Relaxed structures from a DFT study of interstitial H near the interface of amorphous Al2O3 on bixbyite In2O3(001)

They can include metastable forms and reference structures, such as a clean host or a free molecule. Learned potentials proposed many of the starting structures, and made any amorphous part.

A periodic cell (Al44HIn48O138, charge -1), relaxed in r2SCAN:
231
Lattice="10.1571 0 0 0 10.1571 0 0 0 26.5713" pbc="T T T"
O 9.585 3.198 0.012
O 6.56 4.026 0.15
O 1.958 4.558 0.197
O 3.866 9.445 0.335
In 2.645 7.747 0.92
In 0.091 4.959 1.035
In 7.58 7.735 1.137
In 0.2 9.819 1.076
In 7.876 2.683 1.155
In 2.708 2.826 1.183
In 5.282 5.414 1.168
In 5.264 0.559 1.258
O 9.302 1.228 2.113
O 1.174 6.431 2.134
O 6.293 9.088 2.133
O 4.19 4.03 2.233
O 3.976 6.782 2.295
O 1.704 9.148 2.413
O 3.634 1.34 2.535
O 8.75 4.143 2.488
O 6.742 6.313 2.498
O 9.051 8.645 2.468
O 6.484 1.726 2.64
O 1.364 3.629 2.645
In 7.807 0.109 3.333
In 2.637 5.241 3.304
In 5.488 7.74 3.647
In 0.461 7.75 3.649
In 9.97 2.684 3.679
In 4.888 2.674 3.761
In 2.639 0.153 3.98
In 7.76 5.222 4.041
O 3.978 8.712 4.744
O 1.326 1.705 4.829
O 6.416 3.675 4.826
O 9.077 6.806 4.799
O 8.721 1.271 4.87
O 3.627 4.136 4.906
O 1.707 6.35 4.876
O 6.762 9.18 4.851
O 6.289 6.433 5.226
O 1.225 9.111 5.206
O 4.069 1.328 5.276
O 9.18 4.03 5.259
In 0.126 0.494 6.226
In 2.657 2.703 6.23
In 7.749 2.695 6.231
In 5.192 4.897 6.241
In 0.125 5.584 6.224
In 2.645 7.776 6.215
In 7.724 7.773 6.211
In 5.2 9.957 6.204
O 6.306 1.359 7.179
O 1.236 4.047 7.206
O 4.07 6.439 7.197
O 9.151 9.118 7.172
O 3.61 9.207 7.539
O 1.684 1.282 7.581
O 9.084 1.727 7.645
O 6.769 4.123 7.56
O 8.697 6.356 7.554
O 1.304 6.818 7.643
O 6.378 8.746 7.623
O 3.994 3.664 7.672
In 7.716 0.168 8.41
In 2.65 5.245 8.441
In 0.46 2.707 8.774
In 5.538 2.702 8.783
In 4.831 7.795 8.763
In 9.914 7.785 8.767
In 2.645 0.171 9.111
In 7.732 5.248 9.105
O 6.38 6.825 9.843
O 3.975 1.741 9.925
O 9.07 3.661 9.88
O 1.295 8.764 9.88
O 8.685 9.213 9.929
O 6.752 1.286 9.951
O 1.672 4.134 9.982
O 3.601 6.388 9.964
O 6.323 4.068 10.307
O 9.157 6.437 10.334
O 4.055 9.162 10.314
O 1.215 1.372 10.356
In 7.722 2.719 11.309
In 0.098 4.879 11.315
In 5.21 5.603 11.309
In 2.652 7.83 11.305
In 7.684 7.799 11.293
In 0.077 10.009 11.306
In 5.145 0.55 11.351
In 2.647 2.698 11.358
O 4.089 4.04 12.188
O 6.244 9.145 12.223
O 1.209 6.434 12.323
O 9.124 1.378 12.373
O 8.704 4.126 12.649
O 6.766 6.369 12.615
O 9.061 8.778 12.63
O 1.649 9.208 12.646
O 6.355 1.826 12.673
O 3.997 6.889 12.69
O 3.569 1.315 12.829
O 1.305 3.654 12.759
In 7.617 0.143 13.448
In 2.699 5.275 13.39
In 0.376 7.754 13.778
In 9.931 2.729 13.932
In 4.832 2.664 13.999
In 5.474 7.765 13.957
In 7.834 5.311 14.169
In 2.525 0.091 14.279
O 3.808 4.305 14.833
O 8.925 6.973 14.857
O 6.997 8.913 14.852
O 4.13 9.095 14.961
O 1.019 1.438 15.09
O 6.674 3.537 15.123
O 8.646 1.135 15.202
O 2.098 6.328 15.234
O 5.754 1.16 15.271
O 6.101 6.143 15.275
O 9.311 4.163 15.355
O 1.049 8.937 15.415
Al 7.193 1.953 15.82
Al 8.027 8.075 15.937
Al 10.12 0.21 16.106
O 3.37 1.431 16.113
Al 4.606 0.111 16.25
Al 6.035 4.736 16.285
Al 3.047 4.991 16.299
O 1.585 3.931 16.427
Al 1.597 7.339 16.642
Al 1.894 2.167 16.725
Al 0.022 4.779 16.744
O 9.098 9.117 16.933
O 4.624 4.149 17.157
O 0.055 6.504 17.187
O 7.499 4.852 17.398
O 7.133 7.571 17.357
H 3.377 9.529 17.385
O 0.652 1.111 17.55
O 7.339 2.075 17.575
O 2.873 6.208 17.633
O 5.747 9.91 17.555
O 1.339 8.527 17.974
O 9.791 3.977 18.396
Al 7.662 6.291 18.397
Al 9.809 8.219 18.391
O 2.435 2.868 18.51
Al 8.03 3.462 18.45
Al 4.165 3.253 18.596
Al 5.987 8.329 18.557
Al 6.553 0.839 18.724
Al 2.799 8.89 18.886
O 4.321 8.001 19.016
Al 0.796 0.726 19.301
O 5.015 1.835 19.362
Al 3.537 6.368 19.361
O 6.296 6.584 19.414
Al 1.122 3.637 19.475
O 8.923 6.997 19.47
O 6.879 9.432 19.623
O 9.736 9.597 19.646
O 2.502 0.292 19.735
O 6.939 3.931 19.73
O 4.258 4.629 19.687
O 7.727 1.489 20.044
O 2.205 7.441 20.079
O 0.33 2.207 20.222
O 1.854 4.875 20.553
Al 5.953 5.322 20.602
Al 8.248 9.909 20.692
Al 3.937 1.046 20.761
Al 6.526 2.596 20.934
O 4.336 6.296 21.24
Al 8.489 6.855 21.242
Al 1.513 6.484 21.366
O 3.105 2.506 21.501
Al 3.682 4.324 21.525
Al 9.352 2.323 21.641
O 5.564 1.257 21.737
O 5.478 3.96 21.79
O 7.296 5.712 21.763
O 7.876 8.435 21.823
O 3.783 9.541 21.793
O 10.005 6.233 21.955
O 9.174 0.589 22.061
O 7.821 3.003 22.109
Al 3.99 7.763 22.161
O 0.262 3.459 22.549
O 2.345 7.366 22.726
Al 1.938 2.849 22.923
O 1.498 0.976 22.951
Al 6.948 4.271 23.076
O 2.852 4.481 23.11
Al 2.945 0.012 23.192
Al 0.016 0.085 23.417
Al 9.973 5.033 23.352
Al 6.925 8.328 23.356
Al 5.718 1.211 23.482
O 5.208 7.762 23.491
O 0.112 8.572 23.942
O 6.88 10.044 24.003
O 4.094 0.948 24.133
O 8.456 4.721 24.14
O 6.179 2.744 24.175
O 6.12 5.396 24.178
O 7.945 7.404 24.435
O 0.893 5.884 24.497
Al 1.754 7.664 24.464
O 2.51 9.32 24.622
O 1.69 3.04 24.698
O 9.486 1.042 24.802
Al 4.862 6.4 24.888
Al 2.431 4.815 25.03
Al 7.506 5.812 25.251
O 3.152 6.799 25.331
Al 7.912 0.358 25.392
Al 9.452 7.789 25.393
Al 0.46 2.212 25.617
Al 5.341 3.251 25.633
O 4.222 4.629 25.59
Al 3.217 0.45 25.746
O 6.054 6.775 26.281
O 0.883 8.067 26.31
O 8.608 9.152 26.319
O 4.237 1.987 26.444
O 6.93 1.181 26.534
O 8.807 6.347 26.527
O 1.584 1.117 26.562

A periodic cell (Al44HIn48O138, charge +1), relaxed in r2SCAN:
231
Lattice="10.1571 0 0 0 10.1571 0 0 0 26.5713" pbc="T T T"
O 6.491 4.034 0.132
O 2.002 4.511 0.295
O 3.908 9.493 0.349
In 2.711 7.795 0.963
In 7.9 2.712 1.12
In 0.115 4.966 1.108
In 7.635 7.775 1.147
In 0.241 9.86 1.068
In 5.32 0.591 1.249
In 2.728 2.781 1.26
In 5.39 5.447 1.287
O 9.338 1.263 2.091
O 1.228 6.457 2.135
O 6.335 9.112 2.128
O 4.221 4.047 2.232
O 4.036 6.808 2.338
O 1.742 9.19 2.406
O 3.686 1.344 2.548
O 8.752 4.153 2.482
O 6.827 6.365 2.531
O 9.101 8.682 2.464
O 6.524 1.759 2.625
O 1.382 3.652 2.686
In 7.845 0.139 3.323
In 2.677 5.262 3.318
In 0.496 7.776 3.648
In 9.986 2.692 3.689
In 5.535 7.785 3.67
In 4.934 2.69 3.769
In 2.674 0.17 3.996
In 7.804 5.242 4.067
O 1.356 1.716 4.829
O 6.452 3.701 4.823
O 9.115 6.83 4.799
O 4.01 8.74 4.755
O 6.8 9.212 4.85
O 8.75 1.288 4.865
O 3.665 4.153 4.904
O 1.738 6.371 4.877
O 6.323 6.457 5.234
O 1.253 9.126 5.204
O 4.101 1.353 5.277
O 9.214 4.047 5.261
In 0.155 0.508 6.218
In 2.685 2.723 6.22
In 7.778 2.712 6.225
In 5.22 4.921 6.235
In 0.16 5.606 6.218
In 2.672 7.794 6.212
In 7.756 7.797 6.204
In 5.228 9.981 6.202
O 6.334 1.38 7.167
O 1.264 4.065 7.199
O 4.095 6.458 7.192
O 9.182 9.135 7.174
O 6.792 4.14 7.55
O 8.726 6.375 7.547
O 3.634 9.227 7.539
O 1.71 1.3 7.577
O 9.11 1.74 7.635
O 1.333 6.837 7.646
O 6.405 8.765 7.617
O 4.016 3.684 7.668
In 7.746 0.18 8.386
In 2.674 5.259 8.423
In 0.487 2.721 8.748
In 4.85 7.817 8.739
In 5.559 2.717 8.757
In 9.935 7.797 8.754
In 2.659 0.181 9.096
In 7.751 5.269 9.078
O 9.101 3.684 9.848
O 6.397 6.85 9.83
O 6.776 1.292 9.92
O 3.996 1.751 9.913
O 1.304 8.78 9.883
O 8.698 9.227 9.933
O 1.696 4.147 9.979
O 3.614 6.403 9.953
O 6.346 4.085 10.29
O 9.166 6.457 10.328
O 4.066 9.167 10.315
O 1.22 1.379 10.352
In 7.771 2.727 11.244
In 5.224 5.629 11.25
In 5.179 0.549 11.298
In 2.651 2.696 11.32
In 0.115 4.897 11.281
In 2.652 7.837 11.28
In 7.7 7.813 11.271
In 0.077 10.011 11.292
O 4.105 4.062 12.15
O 6.254 9.153 12.241
O 1.202 6.447 12.315
O 9.142 1.379 12.375
O 6.398 1.848 12.582
O 8.731 4.137 12.618
O 6.761 6.381 12.602
O 3.995 6.894 12.667
O 9.047 8.788 12.657
O 1.624 9.192 12.656
O 3.593 1.335 12.825
O 1.347 3.664 12.757
In 2.708 5.296 13.348
In 7.622 0.151 13.446
In 4.907 2.795 13.781
In 0.352 7.737 13.78
In 9.966 2.731 13.877
In 5.488 7.76 13.9
In 7.828 5.32 14.129
In 2.504 0.092 14.225
O 3.884 4.352 14.81
O 8.875 6.985 14.873
O 6.912 8.984 14.934
O 4.119 9.083 14.917
O 5.848 1.286 15.07
O 1.011 1.396 15.072
O 6.649 3.631 15.061
O 8.651 1.128 15.209
O 2.035 6.277 15.201
O 9.263 4.125 15.31
O 6.106 6.23 15.296
O 1.077 8.878 15.473
Al 7.252 2.075 15.738
Al 4.774 0.225 15.888
Al 7.927 8.04 15.961
Al 10.086 0.162 16.089
O 3.345 1.231 16.155
Al 5.915 4.777 16.229
Al 2.994 4.938 16.225
O 1.559 3.864 16.388
Al 1.578 7.341 16.603
Al 1.886 2.071 16.685
Al 10.146 4.752 16.671
O 9.095 9.037 16.923
O 4.555 4.122 17.183
O 0.057 6.475 17.188
O 7.368 4.866 17.379
O 7.06 7.588 17.442
O 0.644 1.016 17.527
O 7.234 2.076 17.509
O 2.817 6.17 17.546
O 5.502 10.129 17.472
H 4.749 9.64 18.005
O 1.433 8.409 18.113
O 9.651 3.84 18.207
O 2.382 2.746 18.442
Al 7.904 3.463 18.388
Al 7.583 6.243 18.437
Al 9.808 8.112 18.362
Al 4.097 3.186 18.608
Al 6.513 0.887 18.71
Al 5.964 8.154 18.75
O 4.278 8.527 18.762
Al 0.932 3.493 19.248
Al 2.815 5.794 19.245
Al 0.763 0.632 19.274
Al 2.675 8.679 19.349
O 4.979 1.808 19.391
O 6.202 6.561 19.487
O 8.885 6.92 19.472
O 6.829 9.459 19.533
O 9.709 9.497 19.615
O 6.883 3.935 19.73
O 2.432 0.216 19.825
O 4.013 4.537 19.764
O 7.723 1.477 19.998
O 1.428 4.982 19.982
O 0.28 2.124 20.153
O 2.468 7.199 20.311
Al 8.232 9.847 20.662
Al 3.975 0.982 20.814
Al 6.026 5.359 20.769
Al 6.546 2.56 20.946
Al 8.619 6.8 21.294
Al 9.315 2.247 21.583
O 3.198 2.468 21.588
Al 3.867 4.253 21.587
O 4.559 6.128 21.573
O 5.612 1.185 21.733
Al 1.68 6.19 21.671
O 5.565 3.876 21.826
O 7.446 5.631 21.793
O 7.861 8.374 21.779
O 3.803 9.464 21.789
O 9.191 0.517 22.013
O 7.82 2.914 22.126
O 10.101 6.183 22.05
Al 4.068 7.67 22.257
O 0.176 3.393 22.481
O 2.421 4.696 22.475
Al 1.848 2.848 22.782
O 1.525 0.968 22.929
O 2.432 7.372 22.861
Al 7.039 4.188 23.158
Al 2.976 10.144 23.204
Al 0.038 0.082 23.406
Al 10.02 4.954 23.419
Al 6.979 8.315 23.385
Al 5.78 1.179 23.489
O 5.261 7.793 23.592
O 0.148 8.582 23.954
O 6.965 10.039 23.993
O 4.153 0.925 24.118
O 6.226 2.72 24.184
O 8.513 4.654 24.215
O 6.2 5.388 24.181
O 8.007 7.379 24.438
O 1.69 3.208 24.557
O 0.93 5.881 24.557
Al 1.799 7.717 24.56
O 2.534 9.363 24.665
O 9.538 1.088 24.77
Al 4.894 6.368 24.892
O 4.132 4.579 25.193
Al 2.368 4.909 25.215
Al 7.549 5.806 25.284
Al 7.978 0.387 25.387
Al 9.491 7.798 25.408
O 3.183 6.807 25.468
Al 0.516 2.292 25.562
Al 5.294 3.283 25.573
Al 3.269 0.492 25.75
O 6.071 6.731 26.3
O 0.924 8.085 26.32
O 8.658 9.174 26.309
O 4.25 2.029 26.429
O 1.634 1.202 26.51
O 6.983 1.191 26.526
O 9.633 3.246 26.563
O 8.841 6.361 26.555

A periodic cell (Al44HIn48O138, charge -1), relaxed in r2SCAN:
231
Lattice="10.1571 0 0 0 10.1571 0 0 0 26.5713" pbc="T T T"
O 6.581 4.052 0.081
O 1.949 4.515 0.181
O 3.874 9.419 0.304
In 2.65 7.726 0.925
In 0.097 4.94 1.035
In 7.879 2.68 1.132
In 7.595 7.714 1.142
In 0.205 9.796 1.07
In 5.267 0.532 1.244
In 2.715 2.8 1.183
In 5.307 5.401 1.185
O 9.307 1.216 2.072
O 1.195 6.415 2.107
O 6.306 9.071 2.113
O 4.213 3.997 2.203
O 3.995 6.76 2.286
O 9.072 8.627 2.447
O 1.723 9.129 2.386
O 3.652 1.319 2.51
O 8.762 4.124 2.46
O 6.768 6.29 2.486
O 6.502 1.714 2.601
O 1.377 3.619 2.629
In 7.825 0.098 3.315
In 2.663 5.22 3.295
In 0.487 7.731 3.637
In 5.514 7.718 3.645
In 4.92 2.653 3.744
In 9.994 2.656 3.662
In 2.671 0.129 3.963
In 7.793 5.199 4.033
O 4.009 8.699 4.724
O 8.757 1.243 4.848
O 1.364 1.681 4.801
O 6.455 3.647 4.807
O 9.112 6.78 4.773
O 6.796 9.16 4.83
O 3.666 4.115 4.881
O 1.739 6.329 4.854
O 4.114 1.306 5.249
O 9.221 4.003 5.232
O 6.33 6.411 5.209
O 1.26 9.085 5.183
In 0.171 0.47 6.203
In 2.703 2.676 6.203
In 7.793 2.668 6.211
In 5.237 4.87 6.22
In 0.172 5.553 6.197
In 2.688 7.754 6.19
In 7.771 7.753 6.185
In 5.248 9.944 6.185
O 6.354 1.334 7.183
O 1.283 4.019 7.186
O 4.12 6.416 7.168
O 9.203 9.094 7.163
O 6.817 4.098 7.546
O 8.755 6.334 7.529
O 3.67 9.18 7.522
O 1.741 1.252 7.558
O 9.132 1.704 7.628
O 1.363 6.789 7.623
O 6.441 8.726 7.605
O 4.044 3.629 7.657
In 7.778 0.141 8.391
In 2.703 5.213 8.4
In 0.524 2.675 8.738
In 4.897 7.767 8.714
In 9.98 7.762 8.725
In 5.599 2.674 8.762
In 2.728 0.15 9.077
In 7.805 5.215 9.062
O 6.451 6.802 9.822
O 4.062 1.707 9.942
O 9.151 3.643 9.866
O 3.665 6.349 9.93
O 1.361 8.743 9.859
O 8.754 9.197 9.939
O 6.834 1.244 9.975
O 1.747 4.109 9.982
O 1.297 1.346 10.334
O 6.411 4.024 10.307
O 9.227 6.418 10.316
O 4.143 9.119 10.319
In 5.27 5.572 11.209
In 2.696 7.781 11.237
In 7.776 7.763 11.244
In 5.246 0.497 11.323
In 2.705 2.662 11.318
In 7.841 2.692 11.277
In 0.173 4.862 11.278
In 0.166 9.981 11.262
O 4.168 4.028 12.161
O 1.248 6.41 12.336
O 6.343 9.106 12.312
O 9.295 1.376 12.396
O 6.833 6.33 12.589
O 4.03 6.835 12.639
O 1.718 9.158 12.642
O 6.507 1.785 12.701
O 8.815 4.1 12.672
O 9.13 8.755 12.658
O 1.415 3.626 12.776
O 3.687 1.31 12.875
In 7.809 0.139 13.38
In 2.741 5.262 13.37
In 4.977 2.824 13.777
In 0.457 7.728 13.798
In 5.542 7.66 13.797
In 10.076 2.744 13.96
In 7.933 5.318 14.14
In 2.62 0.03 14.204
O 3.844 4.302 14.839
O 8.912 7.047 14.864
O 4.232 9.058 14.952
O 6.934 9.079 15.03
O 6.709 3.648 15.076
O 8.741 1.185 15.206
O 1.289 1.462 15.246
O 2.138 6.383 15.233
O 5.719 1.37 15.343
O 6.173 6.251 15.265
O 9.353 4.165 15.412
O 1.145 8.962 15.442
Al 7.293 2.103 15.773
Al 5.513 9.864 15.802
Al 8.044 8.085 15.986
Al 0.067 0.218 16.147
H 4.276 1.85 16.299
Al 6.032 4.832 16.257
Al 3.086 5.058 16.293
O 1.601 4.035 16.491
Al 1.678 7.395 16.669
Al 0.026 4.85 16.806
Al 1.84 2.3 16.909
O 9.153 9.123 16.928
O 3.593 1.919 16.985
O 4.641 4.327 17.185
O 0.11 6.592 17.236
O 7.493 4.908 17.381
O 7.101 7.64 17.39
O 7.312 2.106 17.54
O 5.662 9.883 17.522
O 0.597 1.167 17.605
O 2.902 6.289 17.625
O 1.43 8.624 17.996
Al 7.982 3.498 18.443
O 9.734 4.041 18.432
Al 7.548 6.319 18.427
Al 9.844 8.188 18.385
Al 4.048 3.171 18.458
Al 5.869 8.343 18.582
Al 6.476 0.858 18.704
O 2.262 2.947 18.656
O 4.154 8.152 18.991
Al 0.708 0.782 19.347
Al 3.583 6.366 19.339
O 6.068 6.566 19.306
Al 2.571 8.796 19.316
O 4.987 1.848 19.395
O 8.831 7 19.472
Al 0.985 3.681 19.589
O 6.777 9.439 19.62
O 9.709 9.574 19.649
O 6.876 3.951 19.699
O 4.154 4.571 19.661
O 2.412 0.326 19.78
O 7.657 1.474 20.003
O 2.076 7.316 20.137
O 0.195 2.227 20.267
Al 5.861 5.297 20.573
O 1.783 4.813 20.679
Al 8.177 9.899 20.682
Al 3.921 1.047 20.78
Al 6.446 2.585 20.891
O 4.294 6.341 21.17
Al 8.46 6.843 21.269
O 3.057 2.453 21.53
Al 3.592 4.245 21.479
Al 1.493 6.382 21.508
O 5.53 1.224 21.739
Al 9.277 2.308 21.713
O 7.216 5.723 21.692
O 5.401 3.947 21.759
O 7.826 8.425 21.81
O 3.705 9.491 21.75
O 9.948 6.189 21.992
O 9.1 0.567 22.065
O 7.74 3.006 22.069
Al 3.981 7.733 22.212
O 0.201 3.416 22.611
O 2.338 7.341 22.771
O 1.444 0.936 22.919
Al 1.894 2.816 22.936
Al 6.87 4.253 23.064
O 2.802 4.47 23.084
Al 2.896 10.142 23.18
Al 10.128 0.051 23.412
Al 9.913 4.992 23.402
Al 6.902 8.313 23.37
Al 5.694 1.19 23.485
O 5.186 7.768 23.505
O 0.077 8.539 23.922
O 6.865 10.032 23.999
O 4.066 0.91 24.1
O 6.129 2.744 24.141
O 8.378 4.684 24.127
O 6.072 5.408 24.136
O 7.92 7.361 24.416
O 0.869 5.839 24.496
Al 1.723 7.653 24.515
O 2.475 9.308 24.617
O 1.703 2.988 24.698
O 9.471 1.024 24.79
Al 4.828 6.368 24.913
Al 2.416 4.78 25.028
Al 7.449 5.766 25.27
O 3.128 6.779 25.343
Al 7.901 0.345 25.392
Al 9.415 7.758 25.384
Al 0.458 2.182 25.622
Al 5.326 3.234 25.627
O 4.204 4.605 25.559
Al 3.208 0.432 25.738
O 6.033 6.752 26.271
O 0.866 8.027 26.278
O 8.589 9.132 26.3
O 4.231 1.964 26.415
O 6.908 1.201 26.494
O 9.576 3.196 26.543
O 8.787 6.322 26.508
O 1.579 1.086 26.553

A periodic cell (Al44HIn48O138, charge -1), relaxed in r2SCAN:
231
Lattice="10.1571 0 0 0 10.1571 0 0 0 26.5713" pbc="T T T"
O 6.566 4.041 0.082
O 1.943 4.508 0.18
O 3.87 9.413 0.306
In 2.644 7.724 0.932
In 0.094 4.934 1.045
In 7.874 2.675 1.134
In 7.598 7.716 1.148
In 0.202 9.799 1.074
In 5.262 0.528 1.25
In 2.71 2.797 1.19
In 5.318 5.4 1.204
O 9.304 1.218 2.074
O 1.192 6.416 2.111
O 6.304 9.069 2.115
O 4.21 3.996 2.202
O 3.995 6.76 2.289
O 9.072 8.629 2.448
O 1.721 9.132 2.388
O 3.648 1.319 2.512
O 8.755 4.122 2.463
O 6.773 6.294 2.493
O 6.497 1.712 2.601
O 1.371 3.622 2.631
In 7.824 0.1 3.322
In 2.66 5.222 3.303
In 0.485 7.734 3.644
In 4.919 2.654 3.75
In 9.99 2.659 3.669
In 5.512 7.722 3.654
In 2.667 0.133 3.971
In 7.795 5.202 4.043
O 4.005 8.703 4.731
O 1.361 1.689 4.809
O 6.453 3.651 4.811
O 9.11 6.786 4.781
O 6.793 9.164 4.835
O 8.755 1.247 4.853
O 3.664 4.12 4.885
O 1.736 6.334 4.861
O 9.222 4.009 5.239
O 6.328 6.415 5.215
O 1.256 9.091 5.189
O 4.109 1.312 5.254
In 0.169 0.477 6.212
In 2.699 2.684 6.212
In 7.792 2.674 6.218
In 5.234 4.877 6.226
In 0.17 5.561 6.209
In 2.685 7.761 6.2
In 7.769 7.758 6.194
In 5.245 9.949 6.192
O 6.352 1.34 7.183
O 1.282 4.029 7.204
O 4.117 6.422 7.179
O 9.202 9.1 7.171
O 8.756 6.344 7.539
O 3.666 9.19 7.533
O 1.738 1.262 7.571
O 9.131 1.712 7.636
O 6.814 4.105 7.551
O 1.363 6.801 7.637
O 6.438 8.732 7.612
O 4.038 3.638 7.665
In 7.778 0.145 8.395
In 2.701 5.224 8.417
In 4.891 7.774 8.723
In 9.983 7.776 8.738
In 0.522 2.684 8.751
In 5.591 2.678 8.761
In 2.723 0.163 9.09
In 7.802 5.226 9.067
O 6.449 6.808 9.828
O 9.152 3.663 9.87
O 3.657 6.365 9.948
O 1.362 8.756 9.887
O 6.826 1.251 9.963
O 4.053 1.724 9.962
O 1.751 4.118 10.007
O 8.759 9.21 9.952
O 6.398 4.029 10.31
O 9.23 6.432 10.325
O 4.138 9.132 10.325
O 1.292 1.362 10.355
In 5.264 5.575 11.214
In 7.776 7.771 11.248
In 5.242 0.502 11.32
In 7.837 2.696 11.258
In 0.186 4.89 11.287
In 2.698 7.814 11.272
In 0.176 9.989 11.291
In 2.699 2.67 11.35
O 4.163 4.037 12.214
O 6.339 9.105 12.298
O 9.265 1.383 12.379
O 1.26 6.434 12.36
O 6.835 6.327 12.588
O 4.035 6.84 12.639
O 6.496 1.779 12.666
O 8.82 4.111 12.656
O 9.127 8.766 12.673
O 1.735 9.205 12.703
O 1.444 3.659 12.832
O 3.671 1.325 12.905
In 7.783 0.14 13.38
In 2.768 5.29 13.408
In 4.987 2.797 13.774
In 5.546 7.656 13.796
In 0.466 7.762 13.809
In 10.038 2.744 13.916
In 7.939 5.316 14.141
In 2.632 0.097 14.327
O 4.092 4.522 14.906
O 8.931 7.03 14.866
O 4.233 9.007 14.931
O 6.71 3.625 15.016
O 6.901 9.055 15.012
O 8.653 1.121 15.201
O 1.058 1.427 15.156
O 5.74 1.36 15.309
O 2.11 6.328 15.261
O 6.247 6.28 15.287
O 9.328 4.134 15.406
O 1.157 8.935 15.492
Al 7.279 2.098 15.768
Al 5.481 9.867 15.776
Al 7.971 8.021 15.958
Al 10.129 0.182 16.114
Al 5.859 4.772 16.108
O 3.288 1.385 16.297
H 4.186 1.744 16.304
Al 3.074 5.031 16.319
O 1.619 3.97 16.423
Al 1.685 7.391 16.672
Al 1.792 2.205 16.797
Al 0.044 4.82 16.761
O 9.107 9.053 16.901
O 4.597 4.074 17.188
O 0.145 6.541 17.241
O 7.375 4.881 17.336
O 7.037 7.648 17.397
O 7.314 2.096 17.538
O 5.665 9.92 17.496
O 0.561 1.116 17.573
O 3.009 6.279 17.62
O 1.389 8.573 18.035
Al 7.952 3.526 18.388
O 9.739 3.994 18.367
Al 7.414 6.28 18.387
Al 9.793 8.122 18.351
O 2.343 2.857 18.532
Al 5.839 8.398 18.542
Al 4.082 3.239 18.631
Al 6.485 0.864 18.691
O 4.143 8.236 18.984
O 5.909 6.518 19.248
Al 0.668 0.711 19.309
O 4.936 1.805 19.35
Al 3.734 6.431 19.337
Al 2.533 8.768 19.338
O 8.734 6.944 19.424
Al 1.021 3.611 19.497
O 6.75 9.441 19.617
O 9.662 9.518 19.628
O 6.859 3.939 19.693
O 4.154 4.599 19.728
O 2.366 0.295 19.796
O 7.647 1.461 20.014
O 2.149 7.254 20.143
O 0.212 2.188 20.214
O 1.763 4.734 20.626
Al 5.863 5.3 20.618
Al 8.159 9.876 20.678
Al 3.904 1.006 20.778
Al 6.472 2.58 20.912
O 4.349 6.366 21.208
Al 8.475 6.825 21.241
O 3.061 2.437 21.517
Al 3.595 4.219 21.501
Al 1.53 6.306 21.492
O 5.523 1.225 21.724
Al 9.284 2.293 21.665
O 7.23 5.717 21.68
O 5.408 3.933 21.777
O 7.824 8.403 21.797
O 3.699 9.492 21.76
O 9.107 0.554 22.038
O 9.966 6.17 21.96
O 7.757 2.998 22.074
Al 3.974 7.737 22.239
O 0.187 3.403 22.581
O 2.329 7.323 22.763
O 1.438 0.937 22.917
Al 1.868 2.81 22.917
O 2.753 4.49 23.045
Al 6.88 4.226 23.091
Al 2.888 10.148 23.185
Al 10.118 0.05 23.405
Al 9.911 4.983 23.384
Al 6.903 8.301 23.367
Al 5.691 1.18 23.477
O 5.185 7.774 23.526
O 0.074 8.54 23.918
O 6.87 10.028 23.984
O 4.063 0.914 24.097
O 6.133 2.732 24.141
O 8.383 4.677 24.128
O 6.08 5.407 24.128
O 7.924 7.357 24.414
O 0.854 5.836 24.489
Al 1.718 7.645 24.505
O 2.48 9.298 24.612
O 1.687 3.001 24.678
O 9.463 1.028 24.778
Al 4.824 6.35 24.915
Al 2.399 4.787 25.032
Al 7.451 5.77 25.27
O 3.119 6.761 25.333
Al 7.897 0.343 25.388
Al 9.417 7.757 25.385
O 4.191 4.584 25.512
Al 0.451 2.185 25.614
Al 5.316 3.22 25.628
Al 3.204 0.426 25.742
O 6.027 6.737 26.27
O 0.867 8.023 26.273
O 8.588 9.132 26.296
O 4.222 1.956 26.416
O 1.574 1.086 26.539
O 6.9 1.196 26.489
O 9.57 3.194 26.542
O 8.783 6.321 26.51
